HISS run on RhPd4Zn5 (P4/mmm, No. 123), (1 0 1) slab, t_film = 8.9 Å finished: work function = 4.2 eV
DFT-r2SCAN run on ScHfIrCo (F-43m), (110) surface, 6.7 Å film finished: work function = 4.2 eV
r²SCAN+rVV10 run on AuCu3Al2 (I4_1/amd, No. 141), (0 0 1) slab, t_film = 11.5 Å finished: work function = 4.7 eV
MVS run on YAuSi (P6_3mc, No. 186), (11-20) slab, t_film = 6.4 Å finished: work function = 4.3 eV
DFT-r2SCAN run on V4Ru4Ir5 (I4/m, No. 87), (1 0 0) slab, t_film = 14.5 Å finished: work function = 4.6 eV
DFT (LDA) run on BaIrSnGe (P4/nmm, No. 129), (1 0 0) slab, t_film = 6.3 Å (remark: doubtful) finished: work function = 2.7 eV
HSE12s run on BaSr2In3, (101) film, about 8 Å thick ({310} on the underlying cubic axes), with Tl for the outermost In (remark: doubtful) finished: work function = 2.9 eV
DFT-PBEsol run on MoPd2 (R-3m, No. 166), (0001) slab, t_film = 13.5 Å finished: work function = 4.3 eV
HSE12 run on Ti2Fe (I4/mmm, No. 139), (1 1 0) slab, t_film = 10.4 Å finished: work function = 4.2 eV
DFT-r2SCAN run on Rh (Fm-3m), (001) surface, 13.2 Å film finished: work function = 5.1 eV; vs experiment: Rh (fcc, Fm-3m): work function = 4.9 eV
DFT-r2SCAN run on VRh (P4/mmm), (101) surface, 8.7 Å film finished: work function = 4.8 eV
DFT-r2SCAN run on SrAg3Ga2 (C2/m, No. 12), (1 1 0) slab, t_film = 8.2 Å finished: work function = 3.3 eV
DFT-r2SCAN run on La3Cu (Pnma, No. 62), (1 0 0) slab, t_film = 3.5 Å finished: work function = 2.7 eV
DFT-PBEsol run on CoTiRhSe4 (Cm), (010) surface, 8.7 Å film finished: work function = 4.9 eV
DFT (LDA) run on NbSn2 (I4/mcm), (101) surface, 8.6 Å film finished: work function = 4.4 eV
r²SCAN+SOC run on IrRhPd (P-3m1), (0001) surface, 13.3 Å film finished: work function = 5.0 eV
r²SCAN+D3(BJ)-ATM run on W2ReS3Se3 (Cm, No. 8), free-standing 2D crystal, 1 monolayer (remark: doubtful) finished: work function = 3.7 eV
HSEsol run on CoNi2Se4 (C2/m, No. 12), (0 0 1) slab, t_film = 10.6 Å finished: work function = 5.3 eV
DFT-PBEsol run on Ta2Ru3IrAl2 (P4mm, No. 99), (1 1 0) slab, t_film = 6.5 Å finished: work function = 4.8 eV
DFT-r2SCAN run on Ti6Ir5 (Cmmm), (010) surface, 6.3 Å film finished: work function = 4.4 eV
HISS+SOC run on Pd6Sn2Si, film, in (10-10) orientation,, slab thickness of about 12 Å, surface indexed in the ordered cell finished: work function = 4.7 eV
BEEF-vdW run on VFe2Pt3, film, in (110) orientation,, approximately 8 Å in thickness, {110}-oriented with respect to the parent tetragonal axes finished: work function = 5.0 eV
MS0 run on Ti2Pd2Sn (R-3m, No. 166), (10-11) slab, t_film = 7.4 Å finished: work function = 3.8 eV
DFT-PBEsol run on Ti4AuIn3 (P4/mmm, No. 123), (1 1 0) slab, t_film = 4.2 Å finished: work function = 4.2 eV